Simulation summary

We ran r²SCAN on Na2Ca2F7 (P-4m2) and found that its quadrupole coupling size (Ca) is 0.699 MHz and its highest NQR line (Ca) is 0.144 MHz. When Y3Mg3IrCuZn (P-6) is calculated with r²SCAN, the quadrupole coupling size (Zn) is 7.45 MHz and the highest NQR line (Zn) is 2.24 MHz. We ran r²SCAN on La3NiAlS7 (P63) and found that its quadrupole coupling size (Ni) is 4.68 MHz, its highest NQR line (Ni) is 2.34 MHz, its field gradient Vzz (Al) is -0.34 ×10²¹ V/m², its field gradient's asymmetry (Al) is 0.00, its quadrupole coupling size (Al) is 1.20 MHz and its highest NQR line (Al) is 0.361 MHz. We ran r²SCAN on LaRuGe2 (Pnma) and found that its quadrupole coupling size (Ru) is 48.6 MHz and its highest NQR line (Ru) is 14.5 MHz. We ran r2SCAN+rVV10 on CsHf2Br9 (P2/c) and found that its quadrupole coupling size (Hf) is 356 MHz and its highest NQR line (Hf) is 74.4 MHz. We ran r²SCAN on LaPdAl4 (Cmcm) and found that its quadrupole coupling size (Pd) is 31.8 MHz and its highest NQR line (Pd) is 8.58 MHz. We ran r²SCAN on Ca2MnRh4Ge3 (P-4m2) and found that its quadrupole coupling size (Mn) is 11.7 MHz and its highest NQR line (Mn) is 3.52 MHz. We ran r²SCAN on CaPdAuGe2 (I-4m2) and found that its quadrupole coupling size (Pd) is 27.4 MHz, its highest NQR line (Pd) is 8.21 MHz, its field gradient Vzz (Ge) is 3.77 ×10²¹ V/m², its field gradient's asymmetry (Ge) is 0.75, its quadrupole coupling size (Ge) is 17.9 MHz and its highest NQR line (Ge) is 2.84 MHz. When Zr2TiAuC (P4/mmm) is calculated with r²SCAN, the quadrupole coupling size (Ti) is 84.4 MHz, the highest NQR line (Ti) is 18.1 MHz, the field gradient Vzz (C) is -0.27 ×10²¹ V/m² and the field gradient's asymmetry (C) is 0.00. We ran r²SCAN on K2(N3)Br (P4/mbm) and found that its quadrupole coupling size (Br) is 5.52 MHz and its highest NQR line (Br) is 2.82 MHz. When Ni4Zn (I4/m) is calculated with r²SCAN, the quadrupole coupling size (Zn) is 0.719 MHz and the highest NQR line (Zn) is 0.216 MHz. We ran r2SCAN+rVV10 on HgGaAlSe2S2 (C2) and found that its quadrupole coupling size (Al) is 2.56 MHz, its highest NQR line (Al) is 0.681 MHz, its field gradient Vzz (Se) is -15.5 ×10²¹ V/m², its field gradient's asymmetry (Se) is 0.59, its field gradient Vzz (S) is -8.24 ×10²¹ V/m² and its field gradient's asymmetry (S) is 0.52. We ran r2SCAN+U on BiMoO4 (Pnc2) and found that its quadrupole coupling size (Mo) is 2.31 MHz and its highest NQR line (Mo) is 0.630 MHz. We ran r2SCAN+rVV10 on K3MgIn3Br8 (R-3m) and found that its quadrupole coupling size (Mg) is 0.140 MHz, its highest NQR line (Mg) is 0.042 MHz, its field gradient Vzz (In) is 2.50 ×10²¹ V/m², its field gradient's asymmetry (In) is 0.61, its quadrupole coupling size (In) is 46.6 MHz and its highest NQR line (In) is 7.53 MHz. We ran r2SCAN+rVV10 on Ge2VSe4 (R-3m) and found that its quadrupole coupling size (V) is 5.22 MHz and its highest NQR line (V) is 1.12 MHz. When PaTcIn (C2/m) is calculated with r²SCAN, the quadrupole coupling size (In) is 192 MHz and the highest NQR line (In) is 31.1 MHz.